Si₀.₅Ge₀.₅(100) surface whose Si–Ge dimers bear OH on the Si end and H on the Ge end, on alternate sides of the row, etch step (*GeH)(*Si)2Si(OH) + HCl(g) → (*GeH)(*Si)SiCl(OH) + *SiH (HCl breaking the Si-Si back bond), at a site where one Si atom starts bonded to O at 1.66, Si at 2.35, Si at 2.37, Ge at 2.47 Å, 1.22 nm² cell
functional: transition-state theory on RPBE//r²SCAN+rVV10
remark: r2SCAN+rVV10 missed its lab check on barriers; a lower path may exist; one random arrangement of the alloy
log10 of the pseudo-first-order rate constant in s⁻¹ per free site, from the gas at 1 Torr and 25 °C: -24.9
log10 of the pseudo-first-order rate constant in s⁻¹ per free site, from the gas at 1 Torr and 250 °C: -13.0
log10 of the pseudo-first-order rate constant in s⁻¹ per free site, from the gas at 1 Torr and 600 °C: -6.6
log10 k_ads→TS (s⁻¹) at 25 °C, adsorbed state as reactant: -16.7

amorphous-state AlOF, ligand transfer F* + AlCl2(CH3) → Cl* + AlFCl(CH3), which hands Cl to a top Al atom (originally bonded to 4 F and 2 O), 1.39 nm² cell
functional: transition-state theory on RPBE//r²SCAN+rVV10
remark: r2SCAN+rVV10 missed its lab check on barriers; a lower path may exist; one site of one small amorphous model; the barrier may be largely the molecule's release from another site; the starting site has a lower form; this method's largest rise lies between other states
log10 of the pseudo-first-order rate constant in s⁻¹ per free site, from the gas at 1 Torr and 250 °C: -15.5
log10 of the pseudo-first-order rate constant in s⁻¹ per free site, from the gas at 1 Torr and 350 °C: -13.2
log10 k_ads→TS (s⁻¹) at 150 °C, adsorbed state as reactant: -10.2
log10 k_ads→TS (s⁻¹) at 250 °C, adsorbed state as reactant: -6.1
log10 k_ads→TS (s⁻¹) at 350 °C, adsorbed state as reactant: -3.3

hydrogen-passivated germanium (111) surface, reaction SiH3CH3(g) + H* → SiH2CH3* + H2(g) (exchange with a surface group; the two bonds swap partners) at a surface Ge atom, 1.25 nm² cell
functional: transition-state theory on rev-vdW-DF2//r²SCAN+rVV10
remark: not checked against measurements
lg(r/s⁻¹) per free surface site, gas → TS, 1 Torr, 300 °C: -15.1
lg(r/s⁻¹) per free surface site, gas → TS, 1 Torr, 400 °C: -12.4
lg(r/s⁻¹) per free surface site, gas → TS, 1 Torr, 500 °C: -10.4
log10 k_ads→TS (k in s⁻¹) at 300 °C: -6.6

hydroxylated rutile SnO₂(110) with 4.7 on-top OH and 4.7 bridging OH per square nanometre, reaction OH* + HCOOH → O2CH* + H2O (surface group's replacement), 1.29 nm² cell
functional: transition-state theory on rev-vdW-DF2//r²SCAN+rVV10
remark: not checked against measurements; sensitive to the slab's thickness
lg(r/s⁻¹) per free surface site, gas → TS, 1 Torr, 100 °C: -4.5
lg(r/s⁻¹) per free surface site, gas → TS, 1 Torr, 200 °C: -3.5
lg(r/s⁻¹) per free surface site, gas → TS, 1 Torr, 300 °C: -2.8
lg(r/s⁻¹) per free surface site, gas → TS, 1 Torr, 400 °C: -2.3
log10 k_ads→TS (k in s⁻¹) at 100 °C: -1.1
log10 k_ads→TS (k in s⁻¹) at 200 °C: 1.7

4H-SiC(112̄0) slab with the remaining surface sites capped by H atoms, reaction GeH4(g) → GeH3* + H* (dissociative adsorption; GeH3 goes to the C atom and H to the Si atom) at two bonded surface atoms (bare Si and bare C), 1.07 nm² cell
functional: transition-state theory on rev-vdW-DF2//r²SCAN+rVV10
remark: r2SCAN+rVV10 missed its lab check on barriers
log_10 r for barrier crossing from the gas phase (r in s⁻¹ per unoccupied site, p = 1 Torr, T = 1100 °C): 2.8
log_10 r for barrier crossing from the gas phase (r in s⁻¹ per unoccupied site, p = 1 Torr, T = 1350 °C): 2.9
log_10 r for barrier crossing from the gas phase (r in s⁻¹ per unoccupied site, p = 1 Torr, T = 1600 °C): 3.0

hydroxylated α-cristobalite SiO₂(101) with 4.9 single silanols per nm², reaction O-La(iPrCp)2* + O3 → O-La(iPrCp)(iPrCpO3)* (oxidant's insertion; following O-H* + La(iPrCp)3 → O-La(iPrCp)2* + iPrCpH; the grafted La is bonded to two O and two OH of the surface), 1.63 nm² cell
functional: transition-state theory on rev-vdW-DF2//r²SCAN+rVV10
remark: not checked against measurements; a barrierless path may exist; a higher saddle may lie on the way; one determinant describes ozone poorly; the reference surface relaxed to a lower form
lg(r/s⁻¹) per free surface site, gas → TS, 1 Torr, 100 °C: 0.4
lg(r/s⁻¹) per free surface site, gas → TS, 1 Torr, 200 °C: 0.6
lg(r/s⁻¹) per free surface site, gas → TS, 1 Torr, 300 °C: 0.7
lg(r/s⁻¹) per free surface site, gas → TS, 1 Torr, 400 °C: 0.9

H/Si(100)-(2×1) with H-Si-Si-H dimers, etch step H2O2(g) → H2O (near the surface, with no covalent bond to it) + O (on the site's neighbour Si and a further Si), with the surface's Si-Si parted (the first reaction of H2O2 near the C-Si back bond of (*Si)2(*SiH)CH; C in place of the reacting Si atom), 1.18 nm² cell
functional: transition-state theory on r²SCAN+rVV10
remark: this method missed its lab check on barriers; another bond may react more easily
common logarithm of the rate in s⁻¹ per empty site for crossing the barrier from the gas at 1 Torr and 25 °C: -0.1
common logarithm of the rate in s⁻¹ per empty site for crossing the barrier from the gas at 1 Torr and 250 °C: 1.0
common logarithm of the rate in s⁻¹ per empty site for crossing the barrier from the gas at 1 Torr and 600 °C: 1.8
log10 of the elementary-step rate constant in s⁻¹ from the adsorbed state at T = 25 °C: 3.8
log10 of the elementary-step rate constant in s⁻¹ from the adsorbed state at T = 250 °C: 7.3
log10 of the elementary-step rate constant in s⁻¹ from the adsorbed state at T = 600 °C: 9.2

InAs(111)B-2×2 free of foreign adsorbates, reaction SiH4(g) → SiH3* + H* (dissociative adsorption) at two atoms of one trimer (bare As and bare As), 1.92 nm² cell
functional: transition-state theory on RPBE//r²SCAN+rVV10
remark: r2SCAN+rVV10 missed its lab check on barriers
lg(r/s⁻¹) per free surface site, gas → TS, 1 Torr, 400 °C: -10.9
lg(r/s⁻¹) per free surface site, gas → TS, 1 Torr, 550 °C: -8.2
lg(r/s⁻¹) per free surface site, gas → TS, 1 Torr, 700 °C: -6.4